Computed values

With GGA-PBEsol, we obtain for CoAuAgIn (space group F$\bar{4}$3m) (remark: not the ground state) a net magnetization of 0.23 μB/atom.